DFT results

Q: What does HSE06 give for an O dangling bond (backed by one Si) with added CH3 near the interface of SiO2 on Si0.75Ge0.25(001) strained to Si (5.4 Å into the amorphous SiO2 from interface 1) (remark: one site in one model; the site was built around H, so may be tight; a lower structure may be missing; not checked against measurements)?
A: The binding energy (positive if bound) relative to a free CH3 radical (Fermi level at the VBM of Si0.75Ge0.25) is 3.72 eV, the binding energy (positive if bound) relative to a free CH3 radical (Fermi level at mid-gap of Si0.75Ge0.25) is 3.26 eV and the binding energy (positive if bound) relative to a free CH3 radical (Fermi level at the CBM of Si0.75Ge0.25) is 2.81 eV.